DFT results

crystal & space group & case & theory & remark & result \\
\hline
α-cristobalite SiO2(101) surface with 4.9 single silanol groups per nm² & - & band of the antisymmetric deformation of CH3 bonded to Si (6 modes per cell) at the reacting site before the step O-SiMe3* + ZnEt2 → O-ZnEt* + SiMe3Et (earlier: SiMe3(NMe2) binds at O-H and loses NMe2 as HNMe2), cell area 1.6 nm² & rev-vdW-DF2 & such values missed their lab check in r2SCAN+rVV10 & intensity-weighted harmonic frequency ΣI_iω_i/ΣI_i 1414 cm⁻¹ \\
polar Pca2₁ Hf0.5Zr0.5O2 with anion-site C at 3.12% and charge-compensating O vacancies at 3.12% of the O sites & - & fully relaxed (zero stress), one Hf16Zr16C2O60 SQS realization, single ferroelectric domain, Voigt axes 1 ∥ long lattice vector and 3 ∥ P counted from fluorite & hybrid DFT (HSE06) & not checked against measurements & d33 -0.4 pm/V; d31 -2.5 pm/V; d32 -1.6 pm/V; d15 -1.4 pm/V; d24 9.4 pm/V; effective piezoelectric coefficient d33,f of a clamped film along c -1.60 pm/V \\
In-Ga-Zn oxide (amorphous, 3:2:1 metal atomic ratio) & - & O atom (bonded to 2 In, 1 Ga and 1 Zn; 3.07 Å from the defect) at an O vacancy (charge 0; the missing O was bonded to 1 In, 1 Ga and 1 Zn; nearest metals Zn at 2.1 Å, In at 2.3 Å, Ga at 2.5 Å, Ga at 2.6 Å and Zn at 3.2 Å) & DFT (r2SCAN) & such values missed their lab check; a learned potential made the glass & ¹⁷O C_Q -2.87 MHz; quadrupolar asymmetry 0.76 \\
Ge(100)-(2×1), with one OH and one H on each dimer, and every OH on the same side of the row & - & In atom (in C2H6In; bonded to 2 C, and to 2 O of the surface) of reacted InMe3 (split into C2H6In (on O) and CH3 (on Ge)), coverage 0.78 per nm² & HSE06 ΔSCF on r2SCAN+rVV10 geometries & its lab check passed, but had no case like this; its calibration, in a metal, may not carry over; other products may be lower & In 3d5/2 binding energy (referenced to the vacuum level of the adsorbate-free surface, calibrated to one measured line) 449.59 eV \\
zinc blende Zn0.67Mg0.33O with Ca on 4.17% of the cation sites & - & stress-free, one quasi-random Zn30Mg16Ca2O48 cell & DFT-PBEsol & not checked against measurements & E − Ewz 26.7 meV per formula unit \\
HfN & Fm-3m & Ir on N's site, rich limits set by the pure elements or spontaneous vacancies, ignoring other compounds & PBEsol on r2SCAN geometries & not checked against measurements & heat of solution of bulk iridium at the Hf-rich limit 3.56 eV; heat of solution of bulk iridium at the N-rich limit 5.46 eV \\
P42/nmc tetragonal Hf0.5Zr0.5O2, Mg on 6.25% of cation sites, compensating O vacancies on 3.12% of O sites & - & in-plane lattice fixed to the polar phase's (111) plane at +2% biaxial strain, most stable orientation of this phase, one Hf15Zr15Mg2O62 special quasirandom structure & HSE06 on r2SCAN+rVV10 geometries & not checked against measurements; the tetragonal cell is distorted, and is tetragonal only on average & energy of the highest filled state with respect to the polar Pca2_1 film's, with the anions as the alignment reference -0.06 eV; conduction band minimum relative to that of the polar Pca21 film (aligned at the anions) 0.16 eV \\
the reaction Cu(Me-amd)* → Cu(CH3NC(CH3)NCH2)* + H* on Al-terminated θ-CuAl2(001) precovered with 15.7 Al per nm² & - & 1.46 nm² cell, Me-amd: N,N'-dimethylacetamidinate & harmonic transition-state theory on rev-vdW-DF2 & this method missed its lab check on clean surfaces' barriers; the surface itself rearranges; an adsorbed state may be short-lived; no saddle was found on the path; may be too fast, as any rise to the separated fragments isn't counted & log10 of the forward rate constant in s⁻¹ at 200 °C -1.3; log10 of the forward rate constant in s⁻¹ at 300 °C 1.3; log10 of the forward rate constant in s⁻¹ at 400 °C 3.1 \\
rutile SnO2 & P42/mnm & N on O's site next to N on O's site, charge 0, spin 1, about C2h symmetry & DD-PBE0 on HSE06 geometries & - & combined contribution of all nitrogen atoms to the net spin magnetisation 1.87 electrons; combined contribution of all oxygen atoms to the net spin magnetisation 0.16 electrons; combined contribution of all tin atoms to the net spin magnetisation -0.03 electrons \\
bixbyite In2O3 & Ia-3, No. 206 & N in an interstitial position (N(i)), M_tot = 1 μ_B at q = +4, M_tot = 0 μ_B at q = +3, metastable state at q = +3 & DFT (r2SCAN) & the same atoms are lower as another defect; the carrier changes its orbital on the way; one charge would lose its carrier to a band; the host also self-traps holes; from an extrapolated curve; such barriers missed their lab check, and real ones can be far lower & non-radiative hole-capture barrier by Marcus theory, starting from charge state +3 0.58 eV \\
4H-polytype SiC(000-1) with a single H on each top C atom, after it has adsorbed 2.0 H per nm² & - & 0.98 nm² surface cell & HSE06//r2SCAN+rVV10 & a rebuilt layer, which a real surface needn't reach; on the hexagonally stacked one of this polytype's two terraces; r2SCAN+rVV10 missed its lab check on level shifts & change in vacuum level on surface modification, aligned to the potential in the slab interior 0.23 eV \\
Mo diffusion along the coincidence interface of Ru(0001) with Ta-terminated WC-type TaN(0001) & - & coincidence-site match of 16:13 surface cells, θ = 13.9°, TaN strain 2.2%, 2.2% & RPBE & the same calculation in r2SCAN missed its lab check; an idealized interface & substitutional Mo energy relative to the most stable Mo site there 0.00 eV \\
hexagonal tungsten carbide (WC) & P-6m2, No. 187 & WC-type, (0001)[2-1-10] shear, other stress components relaxed & DFT (r2SCAN) & - & strain energy at 1.4% shear strain 2.0 meV atom⁻¹; strain energy at 3.5% shear strain 12.6 meV atom⁻¹; strain energy at 7% shear strain 49.6 meV atom⁻¹; strain energy at 10.5% shear strain 109.1 meV atom⁻¹; strain energy at 14% shear strain 187.7 meV atom⁻¹ \\
SnF4 bulk phase & I4/mmm & etch reaction SnF4(s) + 3 H(Me2amd)(g) → SnF(Me2amd)3(g) + 3 HF(g) (Me2amd = N,N'-dimethylacetamidinate) & RPBE//r2SCAN+rVV10 & only r2SCAN+rVV10 has a lab check's verdict & overall reaction energy, normalised to the number of atoms removed 1.19 eV \\
Y lattice diffusion in face-centred cubic Ir & - & - & DFT (r2SCAN) & this method missed its lab check & Em of the substitutional Y–Ir vacancy pair 2.49 eV \\
gas-phase ligand exchange Ni(CH2CHCH2)Cp + SiF4 → NiCpF + SiF3CH2CHCH2 & - & - & PBE0-D3(BJ)//ωB97X-D3(BJ) & not checked against measurements & relative enthalpy of the triplet transition state for step 1 of 2 at 298 K (separated reactants = 0) 91.2 kJ mol⁻¹ \\